Simulation summary

BEEF-vdW predicts that tetragonal VSn2 (I4/mcm, tetragonal) has a density of electronic states g(E) within roughly 0.2 eV on either side of the Fermi level of 0.796 states/eV per atom and a structural energy difference relative to the P6422 form of -190.1 meV/atom.
SevenNet-0 (machine-learned potential) gives cubic SrRhAs (P2_13, cubic) a formation energy per atom of -0.87 eV per atom.
PET-OMat-S (machine-learned potential) gives monoclinic zirconium(IV) oxide (sheared by +6.75% between the [100] and [010] axes) an elastic strain energy of 19.19 meV/atom and a shear stress component of 7.382 GPa.
DFT-r2SCAN gives Ni4Ru3Al (Pmmm) a density of electronic states g(E) within roughly 0.2 eV on either side of the Fermi level of 1.115 states/eV per atom.